NaBiS2(11-20) (space group #166), 8.1 Å film by revPBE+D3(BJ) → electron affinity 2.69 eV